K2TiO3 (Cmcm, no. 63)
functional: r2SCAN with spin–orbit coupling
valence-band spin splitting Δ_v: 0.00 meV
spin-splitting parameter α of the valence band: 0.00 eV Å
magnitude of the conduction-band spin splitting: 0.00 meV
spin-splitting coefficient α for conduction electrons: 0.00 eV Å

Y4PtAuSe2 (P2/m, no. 10)
functional: r2SCAN+rVV10
reflectance (λ = 450 nm): 24 %
reflectance (λ = 550 nm): 30 %
reflectance (λ = 633 nm): 34 %
reflectance (λ = 650 nm): 36 %

Rb2NaGaAs2 (Ibam, no. 72)
functional: hybrid DFT (HSE06)
calculated VBM–CBM gap: 1.60 eV

Cs2Li2US4 (C2/m, no. 12)
functional: r2SCAN+rVV10 shifted to the HSE06 gap
zero-frequency electronic refractive index: 2.05
optical permittivity ε_opt: 4.22
RI at 589 nm: 2.14
birefringence in the long-wavelength limit: 0.142
optical birefringence at 589 nm: 0.213
energy at which direct absorption first reaches 1 per micrometre: 2.81 eV

3R-MoS2 (R3m)
functional: r2SCAN+rVV10 shifted to the HSE06 gap
calculated onset–gap separation (E_onset − E_gap): 0.72 eV
energy at which direct absorption first reaches 10 per micrometre: 2.15 eV
α_dir(589 nm): 0.00 per μm
ideal solar cell efficiency η (thickness L = 0.5 μm, direct absorption): 11.8 %

RaAmO3 (R-3c, no. 167)
functional: DFT (r2SCAN)
Am-projected spin moment magnitude from a calculation with spin-orbit coupling: 4.41 μ_B

TaNbMo2 (F-43m)
functional: DFT (r2SCAN)
ε′(633 nm): -2.6
imaginary part of the dielectric function at 633 nm: 27

PtAlO2 (R-3m, no. 166)
functional: DFT (r2SCAN)
formation energy per atom: -2.20 eV per atom

Ca2AgGa (Amm2, no. 38)
functional: DFT (r2SCAN)
incompressibility: 38 GPa

SrSn2I6 (C2/m, no. 12)
functional: hybrid DFT (HSE06)
calculated VBM–CBM gap: 2.83 eV

Ca3Pd9GeB2 (P-3m1, no. 164)
functional: DFT (r2SCAN)
lightness (L*): 78
redness (a*): -2
CIELAB b* (+ yellow, − blue): 2
CIE 1976 a,b chroma: 3

Cs2PuO4 (I4/mmm, no. 139)
functional: DFT (r2SCAN)
formation energy per atom: -2.45 eV per atom

La6Rh3Au (P21/m)
functional: DFT (r2SCAN)
Fermi-level DOS projected onto La 5d orbitals (per eV per La atom): 0.64
Fermi-level DOS projected onto La 4f orbitals (per eV per La atom): 0.061
Fermi-level DOS projected onto Rh 4d orbitals (per eV per Rh atom): 0.10
Fermi-level DOS projected onto Au 5d orbitals (per eV per Au atom): 0.036

MgZn2-type TbRe2
functional: DFT (r2SCAN)
imaginary part of the interband dielectric function at 3 eV: 19
imaginary part of the interband dielectric function at 5 eV: 11

CrSnS3 (P2_1/m, no. 11)
functional: r2SCAN+rVV10
46 component of the elastic stiffness tensor in Voigt notation: 3.2 GPa

As2Te2S (R-3m, no. 166)
functional: hybrid DFT (HSE06)
calculated VBM–CBM gap: 1.01 eV

MgGa2I8 (C2/m, no. 12)
functional: r2SCAN+rVV10
Ga 4s orbital occupancy per atom: 1.1
mean energy of the filled gallium 4s states measured from the valence band edge: -6.93 eV
Ga 4p orbital occupancy per atom: 1.8
I 5p orbital occupancy per atom: 5.3
mean energy of the filled iodine 5p states measured from the valence band edge: -1.53 eV

C2H3CuN4 (P2_1/c, no. 14)
functional: r2SCAN with spin–orbit coupling
valence-band spin splitting Δ_v: 0.00 meV
spin-splitting parameter α of the valence band: 0.00 eV Å
magnitude of the conduction-band spin splitting: 0.00 meV
spin-splitting coefficient α for conduction electrons: 0.00 eV Å

Li2Nb4O11 (C2/c, no. 15)
functional: DFT (r2SCAN)
distance to the convex hull: 47 meV/atom
crystal binding energy relative to isolated atoms: 6.33 eV per atom
theoretical density: 4.54 g/cm³

ordered Ba0.75Sr0.05Ca0.2 (P4/mmm, no. 123)
functional: DFT (r2SCAN)
calculated VBM–CBM gap: 0.00 eV

CePa2Pu3P6 (C2/m, no. 12)
functional: DFT (r2SCAN)
site-resolved magnetic moment (Ce): -0.80 μ_B
site-resolved magnetic moment (Pa): 0.21 μ_B

G-phase Mg6Ni16Si7
functional: DFT (r2SCAN)
lightness (L*): 81
redness (a*): 1
CIELAB b* (+ yellow, − blue): 9
CIE 1976 a,b chroma: 9

C12H14Cl2N2OS (P-1, no. 2)
functional: r2SCAN+rVV10
V/N: 10.5 A^3/atom

Ba2Pt6GaSn (C2/m, no. 12)
functional: DFT (r2SCAN)
imaginary part of the interband dielectric function at 3 eV: 12
imaginary part of the interband dielectric function at 5 eV: 4.9

YSeF (R-3m, no. 166)
functional: r2SCAN shifted to the HSE06 gap
energy at which direct absorption first reaches 1 per micrometre: 3.46 eV
calculated onset–gap separation (E_onset − E_gap): 0.88 eV
energy at which direct absorption first reaches 10 per micrometre: 3.60 eV
α_dir(589 nm): 0.00 per μm
ideal solar cell efficiency η (thickness L = 0.5 μm, direct absorption): 1.0 %

FeNi5Al2 (Pbam)
functional: DFT (r2SCAN)
normalized volume derivative of the magnetic moment, (V/M)(dM/dV): 0.56
bulk modulus (K): 193 GPa

ScCoRu2C (P4/mmm)
functional: DFT (r2SCAN)
average interband contribution to Im(ε) in the 800–2500 nm range: 25

ordered BaSe0.2S0.8 (Immm, no. 71)
functional: r2SCAN+rVV10 shifted to the HSE06 gap
energy at which direct absorption first reaches 1 per micrometre: 3.12 eV
calculated onset–gap separation (E_onset − E_gap): 0.12 eV
energy at which direct absorption first reaches 10 per micrometre: 3.45 eV
α_dir(589 nm): 0.00 per μm
ideal solar cell efficiency η (thickness L = 0.5 μm, direct absorption): 3.3 %

K4SnSb2F14 (P-1)
functional: DFT (r2SCAN)
average Bader charge of K: 0.91 e
average Bader charge of Sn: 2.82 e
average Bader charge of Sb: 2.22 e
average Bader charge of F: -0.78 e

C14H16Cl2GaNP2S2 (P-1, no. 2)
functional: r2SCAN+rVV10
formation energy per atom: -0.22 eV per atom

CaRhZn4 (Pmma, no. 51)
functional: DFT (r2SCAN)
imaginary part of the interband dielectric function at 3 eV: 10
imaginary part of the interband dielectric function at 5 eV: 4.4

MnNiZn2 (I4/mmm, no. 139)
functional: DFT (r2SCAN)
formation energy per atom: -0.19 eV per atom